triclinic Ca₂TlInBr₅Cl (No. 1); PBEsol; θ_D from the mean sound velocity: 135.9 K
rhombohedral ZnAl₄Sb₄S (No. 160); TASK; reciprocal of the direction-averaged inverse hole effective mass: 0.272 mₑ
hexagonal LaAgCuIn₃ (No. 187); PBEsol; bulk modulus K: 77 GPa
TaAlB4 (P6/mmm); PBEsol; volume per atom: 8.8 Å³/atom
tetragonal BaZnGaSi₂ (No. 119); PBEsol; (ρλ)_ab: 17.26 10⁻¹⁶ Ω m²; ρλ along the c-axis: 57.81 10⁻¹⁶ Ω m²; Poisson's ratio (Voigt–Reuss–Hill average): 0.249; isotropic aggregate V_P: 4.718 km s⁻¹; polycrystalline transverse sound velocity: 2.728 km s⁻¹; θ_D from the mean sound velocity: 330.5 K
monoclinic K₂Na₂Cu₄Te₃Se (No. 8); PBEsol (remark: doubtful: the gap is so narrow that the bands may be inverted); CBM effective mass: 0.07 mₑ
rhombohedral Sn₃SiGe (No. 160); PET-OMAD-S (machine-learned potential); bulk modulus K: 49 GPa
AgCu (P63/mmc); HSE06; density of states within about 0.2 eV of the Fermi energy: 0.229 states/eV per atom; mean Fermi velocity ⟨v_F⟩: 10.16 10⁵ m/s